Computed values

a bilayer with GaS on top of GaGeTe was studied in r2SCAN+rVV10 with HSE06 band edges, where its electron barrier from the lower sheet into the upper equals 0.194 eV.

Within r2SCAN+rVV10 with HSE06 band edges, CdBr2 on WSeS is found to have an electron barrier from the lower sheet into the upper of 0.481 eV.

Within r2SCAN+rVV10 with HSE06 band edges, a bilayer with YOBr on top of arsenene is found to have an electron barrier from the lower sheet into the upper of 1.37 eV.

WS2 on ZrNCl was studied in r2SCAN+rVV10 with HSE06 band edges, where its electron barrier from the lower sheet into the upper equals 0.730 eV.

Within r2SCAN+rVV10 with HSE06 band edges, a bilayer with MgAl$_{2}$Se$_{4}$ on top of MoSi$_{2}$N$_{4}$ is found to have an electron barrier from the lower sheet into the upper of 0.346 eV.

a bilayer with CdBr$_{2}$ on top of CdPSe$_{3}$ was studied in r2SCAN+rVV10 with HSE06 band edges, where its electron barrier from the lower sheet into the upper equals 0.314 eV.

a bilayer with PtSSe on top of InSe was studied in r2SCAN+rVV10 with HSE06 band edges, where its electron barrier from the lower sheet into the upper equals 0.0726 eV.

Within r2SCAN+rVV10 with HSE06 band edges, a bilayer with ZrSe$_{2}$ on top of WSeTe (remark: unreliable, as it has next to no gap) is found to have an electron barrier from the lower sheet into the upper of -1.38 eV.

HfSeS on SnSe2 was studied in r2SCAN+rVV10 with HSE06 band edges, where its electron barrier from the lower sheet into the upper equals 0.327 eV.

a bilayer with PtS$_{2}$ on top of SnSe$_{2}$ was studied in r2SCAN+rVV10 with HSE06 band edges, where its electron barrier from the lower sheet into the upper equals 0.805 eV.

a bilayer with YOI on top of PtTe$_{2}$ was studied in r2SCAN+rVV10 with HSE06 band edges, where its electron barrier from the lower sheet into the upper equals 1.42 eV.

a bilayer with Bi$_{2}$Te$_{3}$ on top of CdI$_{2}$ was studied in r2SCAN+rVV10 with HSE06 band edges, where its electron barrier from the lower sheet into the upper equals -1.44 eV.

a bilayer with MoTeS on top of PdS$_{2}$ was studied in r2SCAN+rVV10 with HSE06 band edges, where its electron barrier from the lower sheet into the upper equals -0.691 eV.

PtSTe on HfS2 was studied in r2SCAN+rVV10 with HSE06 band edges (remark: unreliable, as it has next to no gap), where its electron barrier from the lower sheet into the upper equals 0.963 eV.

a bilayer with BiBrTe on top of GaS was studied in r2SCAN+rVV10 with HSE06 band edges, where its electron barrier from the lower sheet into the upper equals -0.981 eV.

Within r2SCAN+rVV10 with HSE06 band edges, a bilayer with LaOI on top of Mo$_{0.5}$W$_{0.5}$S$_{2}$ is found to have an electron barrier from the lower sheet into the upper of 1.51 eV.

Within r2SCAN+rVV10 with HSE06 band edges, a bilayer with PtSTe on top of Mo$_{0.5}$W$_{0.5}$S$_{2}$ is found to have an electron barrier from the lower sheet into the upper of 0.189 eV.

PbFI on phosphorene was studied in r2SCAN+rVV10 with HSE06 band edges, where its electron barrier from the lower sheet into the upper equals -0.370 eV.

Within r2SCAN+rVV10 with HSE06 band edges, a bilayer with GeI$_{2}$ on top of PbFI is found to have an electron barrier from the lower sheet into the upper of 0.564 eV.

a bilayer with Mo$_{0.25}$W$_{0.75}$S$_{2}$ on top of PtTe$_{2}$ was studied in r2SCAN+rVV10 with HSE06 band edges, where its electron barrier from the lower sheet into the upper equals 0.0667 eV.

a bilayer with SnSb$_{2}$Te$_{4}$ on top of In2Se3-oct was studied in r2SCAN+rVV10 with HSE06 band edges (remark: unreliable, as it has next to no gap), where its electron barrier from the lower sheet into the upper equals 0.776 eV.

a bilayer with WS$_{2}$ on top of PdSe$_{2}$ was studied in r2SCAN+rVV10 with HSE06 band edges, where its electron barrier from the lower sheet into the upper equals -0.0574 eV.

Within r2SCAN+rVV10 with HSE06 band edges, PtSeS on Mo0.75W0.25Te2 is found to have an electron barrier from the lower sheet into the upper of -0.785 eV.

a bilayer with CaFI on top of GaSe was studied in r2SCAN+rVV10 with HSE06 band edges, where its electron barrier from the lower sheet into the upper equals 1.55 eV.